Simulation summary

- tetragonal dimanganese arsenide (space group No. 129): DFT-r2SCAN N(E) within ~0.2 eV of E<sub>F</sub> 0.682 states/eV per atom, DOS spin polarization near E<sub>F</sub> -21.16 %, largest single-site spin moment (m<sub>max</sub>) 3.604 Bohr magnetons; vs expt.: ordered moment = 3.7 μB (Cu2Sb (C38) type, for Mn, 298 K, A site, neutron diffraction)
- LaNi<sub>2</sub>P<sub>2</sub>(100) slab (space group No. 139), d<sub>slab</sub> = 6.0 Å: DFT-PBE N(E) within ~0.2 eV of E<sub>F</sub> 0.857 states/eV per atom
- 1T-TiSe2 (space group P-3m1), sheet, 2 layers: PBE+D3(BJ) N(E) within ~0.2 eV of E<sub>F</sub> 0.283 states/eV per atom
- PtPd<sub>2</sub>Hg(010) slab (space group No. 12), d<sub>slab</sub> = 4.4 Å: vdW-DF-C09 N(E) within ~0.2 eV of E<sub>F</sub> 1.327 states/eV per atom
- GaAl<sub>3</sub>(010) slab (space group No. 12), d<sub>slab</sub> = 5.8 Å: DFT-PBE N(E) within ~0.2 eV of E<sub>F</sub> 0.443 states/eV per atom
- awaruite (FeNi<sub>3</sub>), (111) surface, d<sub>slab</sub> = 8.1 Å: DFT-PBE N(E) within ~0.2 eV of E<sub>F</sub> 0.800 states/eV per atom, largest single-site spin moment (m<sub>max</sub>) 2.915 Bohr magnetons
- HgPBr (space group No. 8), isolated sheet, 2L: PBE+D3(BJ) N(E) within ~0.2 eV of E<sub>F</sub> 0.159 states/eV per atom
- indium (In) (space group No. 139), (001) surface, d<sub>slab</sub> = 15.7 Å: r²SCAN+D3(BJ) N(E) within ~0.2 eV of E<sub>F</sub> 0.451 states/eV per atom
- Pt3Hg (space group Pm-3m), (111) surface, 11.5 Å film: WC N(E) within ~0.2 eV of E<sub>F</sub> 1.025 states/eV per atom
- ZrTiCoSi<sub>2</sub> (space group No. 119): DFT-r2SCAN N(E) within ~0.2 eV of E<sub>F</sub> 0.568 states/eV per atom, DOS spin polarization near E<sub>F</sub> 52.34 %, largest single-site spin moment (m<sub>max</sub>) 1.240 Bohr magnetons
- AgAl (space group No. 187): AM05 N(E) within ~0.2 eV of E<sub>F</sub> 0.239 states/eV per atom, average v<sub>F</sub> 9.854 10⁵ m/s
- Ti<sub>2</sub>WSi<sub>6</sub>(001) slab (space group No. 21), d<sub>slab</sub> = 19.4 Å: DFT-r2SCAN N(E) within ~0.2 eV of E<sub>F</sub> 0.482 states/eV per atom
- 1H-CaAlSi (space group No. 187): PBE+D3 N(E) within ~0.2 eV of E<sub>F</sub> 0.319 states/eV per atom, average v<sub>F</sub> 6.905 10⁵ m/s
- CoNiGeSi(010) slab (space group No. 11), d<sub>slab</sub> = 9.7 Å: DFT-r2SCAN N(E) within ~0.2 eV of E<sub>F</sub> 0.406 states/eV per atom
- In<sub>2</sub>BSb<sub>3</sub> (space group No. 44): DFT-r2SCAN N(E) within ~0.2 eV of E<sub>F</sub> 0.053 states/eV per atom
- SnGe<sub>4</sub>C (space group No. 156): PBE+rVV10L N(E) within ~0.2 eV of E<sub>F</sub> 0.180 states/eV per atom